| Compound | Symmetry | Theory | Stiffness matrix element C44 [GPa] | Hill-averaged Poisson ratio | Polycrystalline longitudinal sound velocity [km s⁻¹] | Transverse acoustic velocity v_T in polycrystalline form [km s⁻¹] | Debye temperature from elastic constants [K] |
|---|---|---|---|---|---|---|---|
| TaWGe | P-62m | PET-OMat-S (machine-learned potential) | 113.8 | 0.309 | 4.852 | 2.551 | 335.5 |